DFT results

1. W3GeSi5 (Imm2, no. 44), +1.5% shear strain between [100] and [001]: MACE-MPA-0 (machine-learned potential) strain energy per atom 1.677 meV atom⁻¹, shearing stress (τ) 2.602 GPa
2. Mg2Na2CS (P4mm, no. 99): AM05 cell volume per atom 18.1 Å3/atom